Simulation summary

When Fe2CoPtNi2 [P4mm] is calculated with PBEsol, the shear sound speed (polycrystalline) is 2.819 km/s and the Debye temperature derived from elastic moduli is 415.0 K.

When indium replacing magnesium (In_Mg) (20-fold site) in MgNi3 [C2/m] (1 in 9) is calculated with PBEsol, the mean density of states in a window of roughly ±0.4 eV centred on EF is 1.137 states/eV per atom, the spin polarization near the Fermi level is -1.90 %, the total magnetic moment per cell is 0.634 μ_B and the largest local spin magnetic moment μ_spin is 0.031 μ_B.

We ran vdW-DF3-opt1 on ScFe2SiC [Cmcm] and found that its calculated band gap is 0.00 eV.

When HfZr3CN3 [P4mm] is calculated with r2SCAN, the atomic volume is 12.2 Å³/atom.

We ran r²SCAN+D3(BJ) on a neutral sulfur antisite on the molybdenum site (S_Mo) in W3MoS8 [P-6m2] (48-atom cell, from the pure elements) and found that its formation energy is 6.36 eV.

We ran PBEsol on WRuGe2 (110) [Fm-3m] (4.3 Å film) (remark: doubtful) and found that its mean density of states in a window of roughly ±0.2 eV centred on EF is 0.597 states/eV per atom.

We ran HSE06 on SrIn2I4 (100) [C2/m] (12.2 Å film) and found that its calculated band gap is 3.15 eV.

When TiPtSTe3 [P3m1] is calculated with rVV10, the mean density of states in a window of roughly ±0.4 eV centred on EF is 0.674 states/eV per atom, the spin polarization near the Fermi level is 19.23 % and the largest local spin magnetic moment μ_spin is 0.222 μ_B.